Calculated properties

* Zn6Te5Se [I222]: HSE06 (remark: doubtful: it includes the strain energy of another functional's geometry) excess enthalpy over a mechanical mixture of P6422 ZnTe and P6422 ZnSe 9.207 meV per atom